Simulation summary

When the neutral cesium self-interstitial in Cd1 Cl5 Cs3 (space group I4/mcm, tetragonal) (36-atom simulation cell) is calculated with r2SCAN+D4, the computed widest gap near the Fermi level is 2.766 eV and the computed gap between filled and empty levels is 0.889 eV.